First-principles data

[r²SCAN] Hf5Bi4 (space group I4/m), (001) surface plane, 5.7 Å thin film: calculated band gap = 0.00 eV
[MACE-MPA-0+D3(BJ) (machine-learned potential)] PtBr2I2 (space group P-1), neutral Br vacancy (site 2 of 2), 30-atom cell, from the pure elements: defect formation energy = 1.36 eV
[LDA] Y2CuGa (space group P4/mmm), (110) surface, 4.9 Å film (remark: doubtful: it includes the strain energy of another functional's geometry): surface energy = 1.22 J/m2
[PET-MAD-S 1.6 (machine-learned potential)] Ba5As3 (space group P63/mcm): energy of formation = -1.26 eV/atom
[HSE] Rh2AgSe4 (space group I41/amd), neutral Rh interstitial, 28-atom cell: density of states within about 0.4 eV of the Fermi level = 0.257 states/eV per atom
[r²SCAN] Hg7Se3Te4 (space group Cm): lattice constant a = 7.854 Å, lattice constant b = 4.535 Å, lattice constant c = 26.01 Å
[r²SCAN+rVV10] Al3PAsSb (space group C222): calculated widest gap near the Fermi level = 1.220 eV, calculated gap between filled and empty levels = 1.220 eV
[r²SCAN] NaYSSe (space group R3m), P substituting for Se, 1 in 7: lattice constant a = 4.036 Å, lattice constant c = 20.45 Å, mean distance from the doped site to its 6 nearest neighbours = 2.893 Å, change in volume per atom = -0.228 %
[HSE] Co5Pt2 (space group C2/m): density of states within about 0.2 eV of the Fermi level = 0.342 states/eV per atom, spin polarisation near the Fermi level = -38.46 %, largest spin moment on one atom = 2.153 μB
[HSE] Cu2FeAlO4 (space group P-3m1), (11-20) surface plane, 7.0 Å thin film (remark: doubtful: it includes the strain energy of another functional's geometry): surface energy = 1.06 J/m2
[TASK] Al8N7P (space group Cm), Si replacing N (site 1 of 7), substituted fraction x = 1/14: net spin moment of the cell = 1 μB, largest spin moment on one atom = 0.198 μB
[r²SCAN+D3(BJ)] MgVI4, neutral I vacancy (next to 1 Mg and 2 V) in a sheet, 36-atom cell: net spin moment of the cell = 19 μB, largest spin moment on one atom = 2.996 μB
[r²SCAN+rVV10] Ti3In (space group Fm-3m), neutral In-on-Ti antisite (next to 4 In and 4 Ti), 32-atom cell, Ti-rich (remark: doubtful: it includes the strain energy of another functional's geometry): defect formation energy = 0.96 eV
[vdW-DF3-opt1] YAl (space group Pm-3m): density of states within about 0.2 eV of the Fermi level = 0.374 states/eV per atom, mean Fermi velocity = 5.416 10⁵ m/s
[TASK] CdHgTe2 (space group Pnma), (100) surface plane, 11.6 Å thin film: ionization energy = 5.35 eV
[HSE] Na2MgZrSe4 (space group P2/m), neutral Mg-site vacancy, 32 atoms per supercell: calculated widest gap near the Fermi level = 1.422 eV, calculated gap between filled and empty levels = 0.000 eV, net spin moment of the cell = 0.000 μB, largest spin moment on one atom = 0.000 μB
[r²SCAN] Y3Ir2NiAl3 (space group P-62m), (10-10) surface plane, 6.0 Å thin film: density of states within about 0.2 eV of the Fermi level = 0.677 states/eV per atom
[r²SCAN] PMCA Cu2ZnSnS4: lattice constant a = 5.404 Å, lattice constant c = 5.424 Å
[optB88-vdW] Ta2Rh (space group I4/mcm), (100) surface plane, 12.5 Å thin film: density of states within about 0.2 eV of the Fermi level = 0.974 states/eV per atom
[r²SCAN] Ca6TaO8 (space group I4/mmm), P substituting for O (6-fold site), 1 in 16: lattice constant a = 6.856 Å, lattice constant c = 9.714 Å, mean distance from the doped site to its 6 nearest neighbours = 2.555 Å, change in volume per atom = 7.096 %
[MS0] Mo3Al2C (space group P4132), P replacing C, substituted fraction x = 1/4: density of states within about 0.4 eV of the Fermi level = 0.636 states/eV per atom
[GGA-PBEsol] W3Mo3Ni2 (space group P4mm): density of states within about 0.4 eV of the Fermi level = 0.850 states/eV per atom
[r²SCAN] V2MoPd (space group P4/mmm), (110) surface plane, 6.5 Å thin film: calculated band gap = 0.00 eV
[HSE] In2Al2PAs3 (space group P3m1), (11-20) surface, 10.3 Å film: calculated band gap = 1.93 eV